Simulation summary

## cubic yttria, substitutional Bi on the Y site (Bi_Y), charge -3, spin 1/2, on the Y site with 6 O at a mean 2.28 Å, about C1 symmetry, nucleus: Bi with 2 O at 2.36 to 2.41 Å, part of the defect and with the most spin
PBEsol on HSE06 geometries results
remark: this charge is never the stable one; the isotropic part lacks core polarization
²⁰⁹Bi isotropic hyperfine coupling constant A_iso: -866 MHz
anisotropic ²⁰⁹Bi hyperfine constant b (A∥ = a + 2b): 559 MHz